Computed values

Within DFT-PBEsol, Ag2GeSTe2 (space group Cmc21) is found to have a lowest optical phonon at the zone centre (negative if imaginary) of 24.61 cm⁻¹. Within EAM (force field), the (110) surface plane of TaPt$_5$ (space group C2/m) (14.1 Å film) is found to have a surface energy of 2.17 J/m2. Rh on the Sn site (Rh$_{Sn}$) in Sr$_2$SnO$_4$ (space group Cmce) (1 in 4) was studied in DFT-r2SCAN, where its net spin moment of the cell equals 1 μB and its largest spin moment on one atom equals 0.585 μB. MgAgZn2 (space group I-4m2) was studied in DFT-HSE06, where its calculated band gap equals 0.00 eV. Within AM05, CsRbSrSe$_2$O$_8$ (space group R3m) is found to have a calculated band gap of 4.01 eV. Within mBEEF, the (11-20) surface of BaMgAuZn (space group R3m) (9.4 Å film) is found to have a density of states within about 0.2 eV of the Fermi level of 0.671 states/eV per atom. The (11-20) surface plane of KPbP (space group P6$_3$mc) (4.1 Å film) was studied in DFT-r2SCAN, where its ionization energy equals 3.11 eV. WPd$_4$ (space group I4/m) was studied in DFT-PBEsol, where its density of states within about 0.2 eV of the Fermi level equals 0.744 states/eV per atom, its shear modulus (Hill average) equals 96.31 GPa, its Young's modulus (Hill average) equals 255.5 GPa, its elastic constant C11 equals 347.2 GPa, its elastic constant C12 equals 174.8 GPa and its elastic constant C13 equals 207.9 GPa. A neutral missing Pt atom (v$_{Pt}$) in Rh$_6$PtGa (space group C2/m) (32-atom cell) was studied in HISS, where its density of states within about 0.4 eV of the Fermi level equals 0.641 states/eV per atom. Cu4SnSiS6 (space group Cm) was studied in PET-OMat-S (machine-learned potential), where its transverse speed of sound in a polycrystal equals 2.685 km/s and its elastic Debye temperature equals 334.3 K. A neutral missing O atom (v$_{O}$) (site 4 of 4) in O$_2$I (space group P2$_1$/c) (24-atom cell, O-rich) was studied in HSE06+D3(BJ) (remark: doubtful: it includes the strain energy of another functional's geometry), where its formation energy equals 1.10 eV. The (10-10) surface plane of RhCo (space group P-3m1) (9.0 Å film) was studied in DFT-PBEsol, where its mean distance to the nearest neighbour equals 2.467 Å, its distance between the film's outermost nuclei equals 8.201 Å and its shortest distance between two atoms equals 2.383 Å. Lu5ScIrO12 (space group P1) was studied in MACE-MPA-0+D3(BJ) (machine-learned potential), where its formation energy equals -3.29 eV/atom. A sheet of In$_3$Ga$_3$SSe$_5$ (space group Cm) (1 layer) was studied in HSE06+D3, where its cleavage energy equals 0.18 J/m2. Within HSE12s, the (100) surface plane of AgCd$_2$AlO$_4$ (space group I-42m) (5.1 Å film) (remark: doubtful: this k-mesh is coarse for a metal) is found to have an ionization energy of 7.22 eV. Within MACE-MPA-0 (machine-learned potential), the (10-10) surface plane of MgZn2-type YbCd$_2$ (15.4 Å film) is found to have a surface energy of 0.57 J/m2. Within SCAN+rVV10, Pt$_4$GaSn (space group P4/mmm) is found to have a density of states within about 0.4 eV of the Fermi level of 0.322 states/eV per atom. Within PET-OMAD-S (machine-learned potential), KCuSiC (space group P4mm) is found to have an energy of mixing from KCuC2 and KCuSi2 in the P4/mmm structure of 200.4 meV/atom. Within DFT-r2SCAN, a neutral missing Hf atom (v$_{Hf}$) in Hf$_3$CrAl$_3$Ge$_2$ (space group P31m) (27-atom cell, from the pure elements) (remark: doubtful) is found to have a formation energy of 1.66 eV. Within BEEF-vdW, the (11-20) surface of IrCo3Ni (space group R3m) (7.7 Å film) is found to have a net magnetic moment of 1.23 μB/atom. VOBr$_2$ (space group Immm) was studied in DFT (LDA), where its density of states within about 0.2 eV of the Fermi level equals 0.518 states/eV per atom, its mean Fermi velocity equals 1.359 10⁵ m/s, its spin polarisation near the Fermi level equals 99.84 % and its largest spin moment on one atom equals 1.197 μB. The (100) surface plane of MgPd$_2$ (space group Pnma) (10.9 Å film) was studied in DFT-HSE06, where its calculated band gap equals 0.00 eV. The (101) surface of Ni4Cu5 (space group I4/mmm) (9.5 Å film) was studied in DFT-HSE06 (remark: doubtful), where its work function equals 4.30 eV. SrAuP (space group I-4m2) was studied in DFT-HSE06, where its density of states within about 0.4 eV of the Fermi level equals 0.114 states/eV per atom.